First-principles data

compound  symmetry  theory  result
monoclinic GaTeSe2  Pm  r2SCAN + spin-orbit coupling  energy separation of the spin-split valence bands 2 meV; linear spin-splitting coefficient for holes 0.16 eV Å; CB spin splitting 29 meV; k-linear conduction-band spin-splitting coefficient 0.45 eV Å
trigonal Ba3Lu2UO9  P-3m1  r2SCAN + spin-orbit coupling  energy separation of the spin-split valence bands 0.00 meV; linear spin-splitting coefficient for holes 0.00 eV Å; CB spin splitting 0.00 meV; k-linear conduction-band spin-splitting coefficient 0.00 eV Å
monoclinic Cu2(SO4)3  C2/c  r2SCAN + spin-orbit coupling  energy separation of the spin-split valence bands 0.00 meV; linear spin-splitting coefficient for holes 0.00 eV Å; CB spin splitting 0.00 meV; k-linear conduction-band spin-splitting coefficient 0.00 eV Å
cubic Na6SrBr8  Fm-3m  r2SCAN + spin-orbit coupling  energy separation of the spin-split valence bands 0.00 meV; linear spin-splitting coefficient for holes 0.00 eV Å; CB spin splitting 0.00 meV; k-linear conduction-band spin-splitting coefficient 0.00 eV Å
Li3Ge2Cl7  Cmc21  r2SCAN + spin-orbit coupling  energy separation of the spin-split valence bands 0.00 meV; linear spin-splitting coefficient for holes 0.05 eV Å; CB spin splitting 52 meV
InAsF6  R-3  r2SCAN + spin-orbit coupling  energy separation of the spin-split valence bands 0.00 meV; linear spin-splitting coefficient for holes 0.00 eV Å; CB spin splitting 0.00 meV; k-linear conduction-band spin-splitting coefficient 0.00 eV Å
triclinic K2PS5  P-1  r2SCAN + spin-orbit coupling  energy separation of the spin-split valence bands 0.00 meV; linear spin-splitting coefficient for holes 0.00 eV Å; CB spin splitting 0.00 meV; k-linear conduction-band spin-splitting coefficient 0.00 eV Å
La2Ag2As3  C2/m  r2SCAN + spin-orbit coupling  energy separation of the spin-split valence bands 0.00 meV; linear spin-splitting coefficient for holes 0.00 eV Å; CB spin splitting 0.00 meV; k-linear conduction-band spin-splitting coefficient 0.00 eV Å